{"formula": "silylation channel of the gas-phase MoO2F2 + Si2H6 reaction leading to MoO2(SiH3)F + SiH3F", "xc": "transition-state theory with Eckart tunneling on PBE0-D3(BJ)//ωB97X-D3(BJ)", "remark": "not checked against measurements", "log10 of the high-pressure-limit rate constant (cm³ molecule⁻¹ s⁻¹) at 100 °C": -31.8, "log10 of the high-pressure-limit rate constant (cm³ molecule⁻¹ s⁻¹) at 200 °C": -28.1, "log10 of the high-pressure-limit rate constant (cm³ molecule⁻¹ s⁻¹) at 300 °C": -25.7, "log10 of the high-pressure-limit rate constant (cm³ molecule⁻¹ s⁻¹) at 400 °C": -24.0}
{"formula": "the gas-phase abstraction Pt(MeCp)(CH3)3 + H → Pt(cyclo[C(CH2)CHCHCHCH])(CH3)3 + H2", "xc": "transition-state theory with Eckart tunneling on r²SCAN-D4//ωB97X-D3(BJ)", "remark": "not checked against measurements", "log10 of the high-pressure-limit rate constant (cm³ molecule⁻¹ s⁻¹) at 100 °C": -10.6, "log10 of the high-pressure-limit rate constant (cm³ molecule⁻¹ s⁻¹) at 200 °C": -10.6, "log10 of the high-pressure-limit rate constant (cm³ molecule⁻¹ s⁻¹) at 300 °C": -10.5, "log10 of the high-pressure-limit rate constant (cm³ molecule⁻¹ s⁻¹) at 400 °C": -10.5}
{"formula": "the gas-phase ligand exchange Al(C2H5)3 + SiH2Cl2 → Al(C2H5)2Cl + SiH2ClCH2CH3", "xc": "transition-state theory with Eckart tunneling on ωB97M-V//ωB97X-D3(BJ)", "remark": "not checked against measurements", "log10 of the high-pressure-limit rate constant (cm³ molecule⁻¹ s⁻¹) at 100 °C": -22.9, "log10 of the high-pressure-limit rate constant (cm³ molecule⁻¹ s⁻¹) at 200 °C": -21.4, "log10 of the high-pressure-limit rate constant (cm³ molecule⁻¹ s⁻¹) at 300 °C": -20.3, "log10 of the high-pressure-limit rate constant (cm³ molecule⁻¹ s⁻¹) at 400 °C": -19.6}
{"formula": "gas-phase reaction SiCl(CH3)3 + Si(NH2)4 → Si(CH3)3(NH2) + SiCl(NH2)3", "case": "second reactant: a molecular model of an amino group; surface modeled: silicon nitride", "xc": "transition-state theory with Eckart tunneling on ωB97M-V//ωB97X-D3(BJ)", "remark": "not checked against measurements", "log10 of the high-pressure-limit rate constant (cm³ molecule⁻¹ s⁻¹) at 100 °C": -25.8, "log10 of the high-pressure-limit rate constant (cm³ molecule⁻¹ s⁻¹) at 200 °C": -23.6, "log10 of the high-pressure-limit rate constant (cm³ molecule⁻¹ s⁻¹) at 300 °C": -22.2, "log10 of the high-pressure-limit rate constant (cm³ molecule⁻¹ s⁻¹) at 400 °C": -21.2}